Simulation summary

| Crystal | Symmetry | System | Functional | Remark | Highest optical phonon frequency at Γ [1/cm] |
|---|---|---|---|---|---|
| tetragonal YFe2Ga2C | P4/mmm | ε_biax = -1.5% in the (001) plane | hybrid DFT (HSE06) | without LO-TO splitting | 612 |
| CsRbAuI | F-43m | - | DFT (r2SCAN) | without LO-TO splitting | 71 |
| KNaZn2P2 | P4mm | on the lattice of RbNaZn2P2 | hybrid DFT (HSE06) | without LO-TO splitting | 292 |
| tetragonal Ca8Cd3Ag | P422 | - | DFT (r2SCAN) | without LO-TO splitting | 164 |
| hexagonal Sc2SbBi | P63/mmc | - | DFT-PBEsol | without LO-TO splitting | 245 |
| rhombohedral Li2LuO6Br | R-3 | at a pressure of 8 GPa | DFT (r2SCAN) | doubtful: two programs disagree under PBEsol; without LO-TO splitting | 745 |
| tetragonal ordered Sr0.5Ca0.5TiN2 | P4mm | - | vdW-DF2 | without LO-TO splitting | 785 |
| tetragonal Pb2GeTe2F2 | P-4m2 | - | DFT-PBEsol | without LO-TO splitting | 226 |